DFT results

interstitial H in amorphous InGaZnO4 (cooled at 270 K/ps) by HSE06 (remark: a learned potential made the glass; not checked against measurements; in r2SCAN it would probably ionise first at some sites) → spread (1σ) over sites in the smallest single-hop diffusion barrier of H among the cations, charge state -1 0.35 eV